Relaxed structures from a DFT study of Ta on Zn's site in ZnO (P63mc)

They can include metastable forms and reference structures, such as a clean host or a free molecule. Learned potentials proposed many of the starting structures, and made any amorphous part.

A periodic cell (O70TaZn69, charge +3), relaxed in HSE06:
140
Lattice="0 11.2562 -5.221 8.1234 -8.4421 -5.221 -8.1234 -8.4421 -5.221" pbc="T T T"
O 0.011 -9.385 -13.678
O -0.006 -3.747 -13.667
Zn -0.059 -7.542 -13.055
Zn 1.625 -4.614 -13.052
Zn -3.227 -1.89 -13.073
Zn -1.637 -4.68 -13.029
Zn 0.004 -1.852 -13.017
Zn 3.244 -1.852 -13.017
O 0.007 -13.112 -11.083
O -1.614 -10.304 -11.065
O 1.624 -10.315 -11.065
O -3.24 -7.497 -11.066
O 0.019 -7.497 -11.112
O 3.23 -7.497 -11.112
O -1.614 -4.696 -11.064
O 1.624 -4.714 -11.109
O -3.232 -1.882 -11.086
O -1.615 0.926 -11.082
O 1.624 0.917 -11.051
O 4.864 0.926 -11.082
O 0.013 -1.882 -11.036
O 3.235 -1.882 -11.036
O -4.883 0.942 -10.952
Ta -6.499 1.878 -10.704
Zn 0.016 1.876 -10.453
Zn 3.233 1.876 -10.453
Zn -0.114 -14.902 -10.389
Zn -1.626 -12.173 -10.445
Zn 1.624 -12.175 -10.423
Zn 0.013 -9.37 -10.439
Zn -1.605 -6.567 -10.445
Zn 1.624 -6.569 -10.432
Zn -3.23 -3.766 -10.446
Zn 0.009 -3.766 -10.443
Zn 3.239 -3.766 -10.443
Zn -4.846 -1.088 -10.401
Zn -1.614 -0.946 -10.441
Zn 1.624 -0.941 -10.389
Zn 4.863 -0.945 -10.441
Zn -3.109 1.927 -10.398
Zn 6.357 1.927 -10.398
O -6.499 1.879 -8.773
O -1.617 -12.195 -8.461
O -3.247 -9.374 -8.453
O 0.008 -9.376 -8.461
O 3.241 -9.376 -8.461
O -4.867 -6.565 -8.458
O -1.618 -6.572 -8.466
O 1.624 -6.567 -8.466
O 4.867 -6.572 -8.466
O -6.499 -3.751 -8.478
O 0.001 -3.766 -8.459
O 3.247 -3.766 -8.459
O -3.247 -3.747 -8.465
O 6.496 -3.747 -8.465
O -4.885 -0.943 -8.458
O -1.643 -0.931 -8.457
O 4.892 -0.93 -8.456
O -3.255 1.885 -8.455
O -0.014 1.885 -8.464
O 3.263 1.885 -8.464
O 6.503 1.885 -8.455
O -1.634 4.688 -8.474
O 1.624 4.686 -8.464
O 4.883 4.688 -8.474
O 1.624 -12.199 -8.447
O 1.625 -0.935 -8.355
O -4.869 4.696 -8.446
Zn -4.802 -10.362 -7.956
Zn -0.049 -1.906 -7.873
Zn 3.298 -1.906 -7.873
Zn 1.625 1 -7.872
Zn 1.624 6.543 -7.851
Zn -1.647 6.552 -7.852
Zn -1.596 -10.322 -7.848
Zn 1.624 -10.32 -7.823
Zn 4.845 -10.322 -7.849
Zn -3.229 -7.491 -7.843
Zn 0.008 -7.505 -7.833
Zn 3.241 -7.505 -7.833
Zn -4.871 -4.664 -7.846
Zn -1.628 -4.699 -7.843
Zn 1.624 -4.701 -7.832
Zn 4.877 -4.699 -7.843
Zn -6.499 -1.898 -7.807
Zn -3.247 -1.888 -7.819
Zn 6.496 -1.888 -7.819
Zn -4.815 0.901 -7.833
Zn -1.615 0.937 -7.823
Zn 4.864 0.937 -7.823
Zn -3.237 3.762 -7.808
Zn -0.007 3.763 -7.846
Zn 3.256 3.763 -7.846
O -3.266 -7.508 -5.852
O -0.004 -7.51 -5.851
O 3.252 -7.51 -5.851
O 6.515 -7.508 -5.853
O -4.882 -4.67 -5.862
O -1.64 -4.689 -5.854
O 4.889 -4.689 -5.854
O -0.009 3.765 -5.858
O 3.258 3.765 -5.858
O -1.642 6.561 -5.865
O 1.624 6.58 -5.859
O 1.624 -4.697 -5.845
O -3.261 -1.862 -5.844
O -0.02 -1.884 -5.827
O 3.269 -1.884 -5.826
O -1.635 0.945 -5.845
O 1.624 0.966 -5.827
O -3.261 3.746 -5.843
O -6.499 -7.51 -5.729
Zn 1.624 -0.934 -5.702
O 0.008 9.384 -5.731
Zn -1.606 -6.557 -5.234
Zn 1.624 -6.58 -5.23
Zn 4.854 -6.557 -5.234
Zn -4.761 -6.46 -5.168
Zn -0.006 -3.787 -5.246
Zn 3.254 -3.787 -5.246
Zn -3.249 -3.73 -5.224
Zn -4.888 -0.928 -5.218
Zn -1.654 -0.919 -5.235
Zn 4.903 -0.919 -5.234
Zn -3.27 1.875 -5.224
Zn -0.031 1.902 -5.241
Zn 3.28 1.902 -5.241
Zn -1.645 4.677 -5.225
Zn 1.624 4.668 -5.239
Zn -0.029 7.354 -5.179
O -3.258 -3.753 -3.24
O 0.001 -3.758 -3.239
O 3.247 -3.758 -3.239
O -1.627 -0.932 -3.232
O -0.008 1.877 -3.238
Zn -0.073 -1.919 -2.735
Zn 1.624 1.026 -2.735
Zn -1.646 0.951 -2.622
Zn -0.004 3.777 -2.626
O 1.624 -0.936 -2.448

A periodic cell (O70TaZn69, charge +3), relaxed in DD-r2SCAN (23.1% exact exchange):
140
Lattice="0 11.1744 -5.1763 8.0644 -8.3808 -5.1763 -8.0644 -8.3808 -5.1763" pbc="T T T"
O 0.012 -9.313 -13.564
O -0.003 -3.722 -13.55
Zn -3.2 -1.88 -12.963
Zn -0.049 -7.482 -12.944
Zn -1.622 -4.648 -12.919
Zn 1.613 -4.592 -12.939
Zn 0.007 -1.843 -12.902
Zn 3.218 -1.843 -12.902
O 0.009 -13.013 -10.99
O -1.599 -10.228 -10.969
O 1.612 -10.238 -10.972
O -3.214 -7.441 -10.968
O 0.022 -7.442 -11.016
O 3.203 -7.442 -11.016
O -1.599 -4.663 -10.967
O 1.612 -4.683 -11.01
O -3.204 -1.869 -10.992
O -1.6 0.915 -10.985
O 4.825 0.915 -10.985
O 0.017 -1.871 -10.936
O 3.208 -1.871 -10.936
O -4.84 0.931 -10.87
O 1.612 0.906 -10.95
Ta -6.452 1.865 -10.626
Zn -1.611 -12.083 -10.357
Zn -1.59 -6.52 -10.355
Zn -3.204 -3.738 -10.358
Zn 0.016 1.859 -10.359
Zn 3.209 1.859 -10.359
Zn -0.108 -14.791 -10.304
Zn 1.612 -12.084 -10.334
Zn 0.015 -9.3 -10.349
Zn 1.612 -6.522 -10.335
Zn 0.011 -3.74 -10.349
Zn 3.213 -3.74 -10.349
Zn -4.806 -1.077 -10.318
Zn -1.598 -0.941 -10.349
Zn 1.612 -0.936 -10.286
Zn 4.823 -0.941 -10.349
Zn -3.088 1.907 -10.314
Zn 6.312 1.908 -10.314
O -6.452 1.866 -8.698
O -1.601 -12.109 -8.387
O 1.612 -12.112 -8.373
O -3.218 -9.305 -8.377
O 0.011 -9.308 -8.386
O 3.214 -9.308 -8.386
O -4.827 -6.514 -8.384
O -1.603 -6.523 -8.39
O 1.612 -6.52 -8.385
O 4.828 -6.523 -8.39
O -6.452 -3.722 -8.409
O -3.223 -3.717 -8.392
O 0.002 -3.737 -8.379
O 3.223 -3.737 -8.379
O 6.448 -3.717 -8.393
O -4.851 -0.932 -8.388
O -1.631 -0.924 -8.379
O 4.856 -0.924 -8.379
O -3.236 1.87 -8.383
O -0.014 1.868 -8.385
O 3.239 1.868 -8.385
O 6.461 1.87 -8.383
O 1.612 4.647 -8.39
O -4.837 4.659 -8.374
O -1.626 4.65 -8.402
O 4.851 4.65 -8.402
O 1.613 -0.928 -8.269
Zn -4.762 -10.29 -7.894
Zn -1.581 -10.25 -7.781
Zn 1.612 -10.249 -7.751
Zn 4.806 -10.25 -7.781
Zn 0.008 -7.452 -7.762
Zn 3.217 -7.452 -7.763
Zn -3.203 -7.435 -7.776
Zn -1.618 -4.663 -7.776
Zn 1.612 -4.667 -7.76
Zn 4.843 -4.663 -7.776
Zn -4.835 -4.627 -7.783
Zn -3.228 -1.871 -7.753
Zn -0.049 -1.891 -7.793
Zn 3.274 -1.891 -7.793
Zn 6.452 -1.871 -7.753
Zn -4.791 0.899 -7.768
Zn -1.609 0.931 -7.756
Zn 4.834 0.932 -7.756
Zn 1.613 0.992 -7.793
Zn -0.01 3.734 -7.781
Zn 3.234 3.735 -7.78
Zn -1.64 6.501 -7.787
Zn 1.612 6.492 -7.786
Zn -6.452 -1.883 -7.745
Zn -3.218 3.732 -7.743
O -3.248 -7.457 -5.801
O -0.006 -7.459 -5.796
O 3.231 -7.459 -5.796
O 6.473 -7.457 -5.802
O -1.633 -4.657 -5.802
O 1.612 -4.665 -5.789
O 4.858 -4.657 -5.802
O -4.849 -4.632 -5.814
O -0.021 -1.871 -5.762
O 3.247 -1.871 -5.761
O -3.24 -1.847 -5.793
O -1.626 0.94 -5.792
O 1.612 0.96 -5.763
O -3.241 3.718 -5.791
O -0.011 3.742 -5.808
O 3.235 3.742 -5.807
O -1.636 6.512 -5.816
O 1.612 6.538 -5.811
O -6.452 -7.446 -5.692
O 0.001 9.312 -5.694
Zn 1.612 -0.927 -5.627
Zn -1.6 -6.513 -5.192
Zn 1.612 -6.536 -5.185
Zn 4.825 -6.513 -5.192
Zn -0.009 -3.764 -5.2
Zn 3.234 -3.764 -5.2
Zn -3.229 -3.702 -5.181
Zn -4.855 -0.92 -5.173
Zn -1.647 -0.911 -5.188
Zn 4.872 -0.911 -5.187
Zn -3.25 1.861 -5.179
Zn -0.034 1.893 -5.197
Zn 3.259 1.893 -5.196
Zn -1.636 4.644 -5.182
Zn 1.612 4.64 -5.2
Zn -4.732 -6.41 -5.128
Zn -0.033 7.303 -5.142
O -3.239 -3.728 -3.211
O -0.001 -3.737 -3.209
O 3.225 -3.737 -3.209
O -1.622 -0.924 -3.201
O -0.012 1.867 -3.209
Zn -0.078 -1.909 -2.718
Zn 1.612 1.025 -2.718
Zn -1.636 0.945 -2.6
Zn -0.004 3.753 -2.607
O 1.612 -0.929 -2.445

A periodic cell (O70TaZn69, charge +3), relaxed in r2SCAN:
140
Lattice="0 11.2083 -5.2113 8.0889 -8.4062 -5.2113 -8.0889 -8.4062 -5.2113" pbc="T T T"
O 0.012 -9.34 -13.658
O -0.002 -3.735 -13.645
Zn -0.047 -7.503 -13.029
Zn -1.627 -4.662 -13.004
Zn 1.618 -4.608 -13.022
Zn -3.21 -1.884 -13.047
Zn 0.007 -1.85 -12.989
Zn 3.228 -1.85 -12.989
O 0.01 -13.053 -11.068
O 0.022 -7.464 -11.092
O 3.213 -7.464 -11.092
O 1.617 -4.696 -11.086
O -3.212 -1.874 -11.069
O -1.604 0.917 -11.062
O 4.839 0.917 -11.062
O -1.604 -10.26 -11.047
O 1.617 -10.269 -11.049
O -3.223 -7.464 -11.045
O -1.604 -4.676 -11.044
O 0.017 -1.877 -11.017
O 3.218 -1.876 -11.017
O 1.617 0.91 -11.031
O -4.851 0.931 -10.947
Ta -6.472 1.871 -10.693
Zn -0.109 -14.837 -10.373
Zn -1.616 -12.121 -10.424
Zn 1.617 -12.121 -10.401
Zn 0.015 -9.328 -10.417
Zn -1.594 -6.539 -10.423
Zn 1.617 -6.541 -10.402
Zn 0.012 -3.75 -10.415
Zn -3.214 -3.748 -10.425
Zn 3.223 -3.75 -10.415
Zn -4.821 -1.08 -10.385
Zn -1.601 -0.945 -10.414
Zn 1.617 -0.939 -10.357
Zn 4.836 -0.945 -10.414
Zn -3.096 1.913 -10.381
Zn 0.017 1.864 -10.425
Zn 3.218 1.864 -10.425
Zn 6.33 1.913 -10.382
O -6.471 1.871 -8.756
O -1.607 -6.541 -8.451
O 4.841 -6.541 -8.451
O -6.472 -3.734 -8.468
O -3.233 -3.728 -8.452
O 6.467 -3.728 -8.452
O -1.629 4.665 -8.461
O 1.617 4.66 -8.45
O 4.864 4.665 -8.461
O -1.606 -12.146 -8.448
O 1.617 -12.149 -8.434
O -3.224 -9.332 -8.436
O 0.011 -9.336 -8.447
O 3.224 -9.336 -8.447
O -4.839 -6.533 -8.444
O 1.617 -6.539 -8.445
O 0.002 -3.746 -8.439
O 3.232 -3.746 -8.439
O -4.866 -0.934 -8.447
O -1.634 -0.927 -8.437
O 4.869 -0.927 -8.437
O -3.246 1.876 -8.442
O -0.013 1.873 -8.444
O 3.248 1.873 -8.444
O 6.481 1.876 -8.442
O -4.852 4.672 -8.434
O 1.618 -0.931 -8.341
Zn -4.777 -10.32 -7.953
Zn -1.585 -10.282 -7.83
Zn 1.617 -10.28 -7.802
Zn 4.82 -10.282 -7.83
Zn -3.21 -7.457 -7.825
Zn 0.008 -7.475 -7.812
Zn 3.227 -7.475 -7.812
Zn -1.622 -4.676 -7.826
Zn 1.617 -4.68 -7.81
Zn 4.857 -4.676 -7.825
Zn -4.85 -4.641 -7.832
Zn -6.471 -1.888 -7.795
Zn -3.237 -1.876 -7.804
Zn -0.044 -1.894 -7.839
Zn 3.279 -1.893 -7.839
Zn 6.472 -1.876 -7.803
Zn -4.807 0.903 -7.817
Zn -1.614 0.934 -7.806
Zn 4.849 0.934 -7.806
Zn 1.618 0.989 -7.839
Zn -3.227 3.745 -7.792
Zn -0.009 3.745 -7.83
Zn 3.243 3.745 -7.83
Zn -1.645 6.522 -7.835
Zn 1.617 6.51 -7.834
O -4.865 -4.647 -5.857
O -1.642 6.533 -5.858
O 1.617 6.556 -5.853
O -3.256 -7.479 -5.844
O -0.006 -7.482 -5.838
O 3.24 -7.482 -5.838
O 6.49 -7.479 -5.844
O -1.638 -4.672 -5.845
O 1.617 -4.681 -5.832
O 4.872 -4.671 -5.845
O -3.251 -1.854 -5.836
O -0.022 -1.878 -5.801
O 3.257 -1.877 -5.8
O -1.632 0.943 -5.835
O 1.617 0.964 -5.802
O -3.251 3.731 -5.833
O -0.01 3.754 -5.85
O 3.245 3.753 -5.85
O -6.472 -7.464 -5.734
O -0.004 9.338 -5.735
Zn 1.617 -0.93 -5.632
Zn 1.617 -6.557 -5.217
Zn -1.605 -6.533 -5.223
Zn 4.838 -6.533 -5.223
Zn -4.747 -6.431 -5.161
Zn -0.009 -3.778 -5.231
Zn 3.243 -3.778 -5.231
Zn -3.239 -3.715 -5.213
Zn -4.869 -0.923 -5.205
Zn -1.654 -0.914 -5.22
Zn 4.889 -0.914 -5.219
Zn -3.26 1.868 -5.211
Zn -0.036 1.899 -5.229
Zn 3.271 1.899 -5.228
Zn -1.64 4.659 -5.214
Zn 1.617 4.654 -5.231
Zn -0.033 7.326 -5.174
O -0.001 -3.751 -3.234
O 3.235 -3.751 -3.234
O -3.249 -3.74 -3.237
O -1.63 -0.926 -3.226
O -0.015 1.873 -3.234
Zn -0.077 -1.914 -2.741
Zn 1.617 1.026 -2.742
Zn -1.644 0.949 -2.614
Zn -0.004 3.764 -2.621
O 1.617 -0.932 -2.468
